DD-r2SCAN gives a pair made of a Hf atom occupying a Si lattice site and an interstitial O atom in beta-trisilicon tetranitride (P6_3/m, no. 176) (N↑ − N↓ equivalent to 1 μB at q = -1 and 0 μB at q = -2, higher-lying local minimum at q = -1) (remark: one charge is never the lowest (negative U)) an offset ΔQ of the potential energy curve minima for charge states -1 and -2 of 1.34 amu^½ Å and a maximum atomic displacement between charge states -1 and -2 of 0.12 Å.
rev-vdW-DF2//r2SCAN+rVV10 gives the reaction SnCl3* + H* → SnCl2* + HCl(g) (elimination from an adsorbed fragment; the group's Cl leaves with the other site's H) at two bonded surface atoms (Ge-SnCl3 and Ge-H) on otherwise hydrogen-covered germanium (110) surface (A = 1.36 nm² per surface cell) (remark: not checked against measurements; the path's product lies well above the lowest) a reaction energy including product desorption of 1.53 eV.
HSE06 gives a pair made of a Cd atom occupying a Ga lattice site and a Cd atom occupying a Ga lattice site in zinc-blende gallium monophosphide (charge -1, spin 1/2, about C2v symmetry, nucleus: P with 3 Ga at 2.33 to 2.35 Å and 1 Cd at 2.53 Å, 3.92 Å from the atom with the most spin, mean of 2 alike) a net spin within the atom's Voronoi cell of 0.124 electrons, a l = 0 projected spin population in the atom's PAW sphere of 0.005 electrons and a Np↑ − Np↓ in the atom's PAW sphere of 0.074 electrons.
r2SCAN predicts that an ordered alloy with N on 1 of 16 Si sites in Si (Fd-3m) (neutral Si15N cell of symmetry R3m, in tension along [111], other stresses relaxed) (remark: run without spin, though a magnetic state lies lower at the highest stress; the cell distorts with no load, and only one orientation of that was followed) has a transverse strain ε_[1-10] under an applied tensile strain of 1% of -0.1 %, a transverse strain ε_[1-10] under an applied tensile strain of 2.5% of -0.4 %, a transverse strain ε_[1-10] under an applied tensile strain of 5% of -0.7 %, a transverse strain ε_[1-10] under an applied tensile strain of 7.5% of -0.9 %, a transverse strain ε_[1-10] under an applied tensile strain of 10% of -1.2 % and a transverse strain ε_[1-10] under an applied tensile strain of 12.5% of -1.3 %.
r2SCAN+rVV10 predicts that a Cl atom (bonded to 2 Ga of the surface) of reacted ZrCl4 (split into Cl3Zr (on Ga and O) and Cl (on Ga)) on clean β-Ga2O3(010) slab (surface coverage 0.73 nm⁻²) (remark: the surface is metastable, as it has a lower form; other products may be lower) has a shortest adsorbate–surface Cl–Ga distance of 2.22 Å, a longest adsorbate–surface Cl–Ga bond of 2.45 Å and a height relative to the topmost heavy atom of the surface before adsorption of 1.3 Å.
r2SCAN+rVV10 + harmonic transition-state theory on rescaled r2SCAN geometries and vibrations predicts that He migration by the interstitial mechanism in CoSi (P213) (under 1 bar of He, as if the solution stayed dilute and no compound formed) (remark: not checked against measurements) has a log₁₀ of the permeability Φ (atoms m⁻¹ s⁻¹) at 100 °C of -70.8, a log₁₀ of the permeability Φ (atoms m⁻¹ s⁻¹) at 400 °C of -32.2 and a log₁₀ of the permeability Φ (atoms m⁻¹ s⁻¹) at 800 °C of -14.4.
r2SCAN on r2SCAN+rVV10 geometries predicts that intact adsorbed Si(nPr)(OMe)3 on (101)-oriented α-cristobalite SiO2 with a single-silanol surface concentration of 4.9 × 10¹⁴ cm⁻² (surface coverage 0.61 nm⁻²) has a change in the vacuum energy level from the adsorbate-free to the adsorbate-covered surface of -0.87 eV.
r2SCAN-D4//ωB97X-D3(BJ) gives the gas-phase dissociative electron attachment e⁻ + NbF4(NEtMe) → NbF3(NEtMe)⁻ + F (remark: not checked against measurements) a minimum energy thermochemically required for the reaction at 0 K of 4.86 eV.
harmonic transition-state theory on rev-vdW-DF2 predicts that the reaction SiH2I2* → SiHI2* + H* on Ni/Si-terminated NiSi(111) precovered with 1.3 iPr-amd per nm² (1.54 nm² cell, iPr-amd: N,N'-diisopropylacetamidinate) (remark: this method missed its lab check on clean surfaces' barriers) has a lg(k_rev/s⁻¹) at 300 °C, site-normalised, unit coverages of 1.3.
r2SCAN on HSE06 geometries gives a pair made of a Ca atom occupying an Al lattice site and a Zr atom occupying an Al lattice site in wurtzite aluminium nitride (charge -1, spin 1/2, about Cs symmetry, nucleus: N with 4 Al at 1.92 to 1.95 Å and 1 Zr at 2.73 Å, 2.73 Å from the atom with the most spin) a ¹⁴N quadrupole coupling constant e²qQ/h of 0.58 MHz and a net spin within the atom's Voronoi cell of 0.032 electrons.
r2SCAN predicts that a pair made of a Zn atom occupying a Ga lattice site and an interstitial H atom in CuAu-I ordered In0.5Ga0.5As (mostly random alloy modeled as a (001) monolayer superlattice of In and Ga, 0 charge state, Cs point symmetry) has a H–As bond length at the defect (64-site supercell, single k-point) of 1.524 Å and a total magnetic moment (spin contribution) of 0 μ_B.
RPBE//rev-vdW-DF2 gives Ti(N(CH3)2)3Cp adsorbed on Si-terminated C54-TiSi2(111) precovered with 13.2 H per nm² (in-plane cell area 1.82 nm²) (remark: the same calculation in rev-vdW-DF2 missed its lab check on clean surfaces; the search may have missed a lower arrangement of the layer; may include a further rebuilding of the surface) a formation energy relative to gas-phase Ti(N(CH3)2)3Cp of 0.42 eV.
r2SCAN+rVV10 gives a free-standing (100) film of 8 cation layers cut from tetragonal (P42/nmc) ZrO2 (indexed on a 3.6 × 3.6 × 5.2 Å cell, with 3 × (O added as a peroxide) on each face per 37 Å² cell) (remark: not checked against measurements; it may have no barrier to the lower form; only metastable) a mean d(M–O_3c) on the higher-E_vac face of 2.09 Å, a mean net atomic charge from Bader analysis for oxygen bonded to 3 cations at the surface with the higher vacuum energy level of -1.30 e, a mean bond length of peroxide O bound to 1 cation (at the face with the higher vacuum level) of 2.04 Å, a mean Bader charge of peroxide O bound to 1 cation (at the face with the higher vacuum level) of -0.54 e, a mean bond length of peroxide O bound to 3 cations (at the face with the higher vacuum level) of 2.24 Å and a mean Bader charge of peroxide O bound to 3 cations (at the face with the higher vacuum level) of -0.79 e.
optB88-vdW//rev-vdW-DF2 predicts that Al(N(CH3)2)Cl2 adsorbed at the (10-11) face of Ni2Al3 with Al termination (remark: the same calculation in rev-vdW-DF2 missed its lab check) has an E_ads (negative if bound) of -2.99 eV and a reaction energy of formation from solid aluminum and the gases CH4, NH3, HCl and H2 of -3.83 eV.
r2SCAN+rVV10 on r2SCAN geometries predicts that the recoil ejection of Cl from the surface of initially adsorbate-free Al(110) slab with Cl added at an areal density of 2.2 nm⁻² (topmost Cl, bonded to 1 surface Al atom, initial velocity along the outward normal, 0.90 nm² supercell, T = 0 K) (remark: the same calculation in r2SCAN missed its lab check on differences between elements' cohesive energies) has a rigid dissociation energy for loss of neutral Cl (no atoms relaxed) of 3.88 eV.
harmonic transition-state theory on RPBE//rev-vdW-DF2 predicts that the reaction Ru(Cp)* + H* → Ru* + CpH* on Ru(10-15) (remark: an adsorbate's ring lies on the surface, and has nearly left its metal; the saddle is only one stage's, and another may be higher; the barrier may be far too high, as the path may not begin at the reactant's lowest pose; DFT didn't follow the whole path) has a log10 of the forward rate constant in site⁻¹ s⁻¹ at 200 °C and unit coverages of -3.8, a log10 of the forward rate constant in site⁻¹ s⁻¹ at 300 °C and unit coverages of -0.9 and a log10 of the forward rate constant in site⁻¹ s⁻¹ at 400 °C and unit coverages of 1.2.
DD-RSH-CAM predicts that a Gd atom occupying an Al lattice site in zinc-blende aluminum monophosphide has a lowest stable charge state of 0.00 e.
HSE06 predicts that monolayer penta-PdSe2 (free-standing) containing As_Se (remark: a charge is only barely stable) has a favored charge state with the Fermi energy at the gap centre of 0.00 e, a most positive stable charge state of 1 e and a most negative stable charge state of -1 e.
r2SCAN predicts that Ti5Si3 (P63/mcm) (Mn5Si3-type structure, in shear on (01-10) along [0001], other stresses relaxed) has a d(Ti–Si) of the most stretched bond at shear strain γ = 0% of 2.627 Å, a d(Ti–Si) of the most stretched bond at shear strain γ = 1.4% of 2.641 Å, a d(Ti–Si) of the most stretched bond at shear strain γ = 3.5% of 2.664 Å, a d(Ti–Si) of the most stretched bond at shear strain γ = 7% of 2.707 Å, a d(Ti–Si) of the most stretched bond at shear strain γ = 10.5% of 2.758 Å and a d(Ti–Si) of the most stretched bond at shear strain γ = 14% of 2.817 Å.
collision-limit rate theory on r2SCAN-D4//ωB97X-D3(BJ) gives the gas-phase ligand exchange ZrH2Cl2 + AlH3 → ZrH3Cl + AlH2Cl (remark: not checked against measurements; no saddle was found, and the real rate may be far lower; the pair may be trapped as a complex) a decadic logarithm of an upper limit on the reaction rate constant in cm³ per molecule per second at 100 °C in the high-pressure limit of -17.2, a decadic logarithm of an upper limit on the reaction rate constant in cm³ per molecule per second at 200 °C in the high-pressure limit of -15.4, a decadic logarithm of an upper limit on the reaction rate constant in cm³ per molecule per second at 300 °C in the high-pressure limit of -14.2 and a decadic logarithm of an upper limit on the reaction rate constant in cm³ per molecule per second at 400 °C in the high-pressure limit of -13.3.
r2SCAN gives a Si vacancy plus 2 H atoms near the interface of Si2N2O on an Si(001) substrate (in the silicon, 3.5 Å away from interface 1) (remark: one site in one model; a broken-symmetry spin state; an unsure charge correction; not checked against measurements) a ΔE_rxn for passivation (ref. molecular H2, EF at Si midgap, neg. = exothermic) of -2.48 eV.
LAK on r2SCAN geometries predicts that an O atom (bonded to 1 In and 2 Ga; to 1 In and 3 Ga without the defect; 3.32 Å from the defect) at an O vacancy (charge +2; the missing O was bonded to 3 Ga; nearest metals Ga at 2.1 Å, Ga at 2.3 Å, Ga at 2.7 Å, Ga at 2.7 Å and Ga at 3.8 Å) in amorphous In-Ga oxide (In:Ga = 1:5) (remark: such values missed their lab check; a learned potential made the glass) has a ¹⁷O quadrupolar coupling constant C_Q of 3.79 MHz.
r2SCAN gives Cl added to a threefold-coordinated Si atom (bonded to three C) near the interface of SiO2 with the polar surfaces of 4H-SiC (model 2) (4H-SiC(0001) Si-face/SiO2, interface no. 1, 0.8 Å on the semiconductor side) (remark: one site in one model; shallow levels aren't counted; a lower structure may be missing) an energetically favored charge state across the whole 4H-SiC bandgap of 0.00 e.
r2SCAN predicts that an H atom (neighbours Ga at 1.64 Å (which has 3 O), Zn at 1.89 Å (4 O); nearest O at 2.64 and 2.66 Å) at an O vacancy holding one H (charge +1; as H on metal; the missing O was bonded to 1 Ga and 3 Zn; nearest metals Ga at 1.8 Å, Zn at 2.1 Å, Zn at 2.4 Å, Zn at 2.5 Å and In at 3.2 Å) in amorphous oxide with a metal composition of In:Ga:Zn = 3:2:1 (remark: such values missed their lab check, which had only other elements; a learned potential made the glass) has a ²H quadrupolar coupling constant (C_Q) of 0.066 MHz and an EFG asymmetry parameter η of 0.27.